DFT results

monoclinic HfO2(001) hydroxylated to 7.6 bridged OH groups/nm², surface O atom (bonded to 2 Hf, and to Hf of the adsorbate; level with the adsorbate-free surface's top heavy atom) beside reacted HfCp(NMe2)3 (turned into C11H24HfN3 (with H from the slab, on Hf and O)), coverage 0.95 per nm²
functional: r²SCAN+rVV10
remark: other products may be lower
smallest bond length d(O–Hf): 2.11 Å
d_max(O–Hf): 2.18 Å
substrate–adsorbate bond distance d(O–Hf): 2.09 Å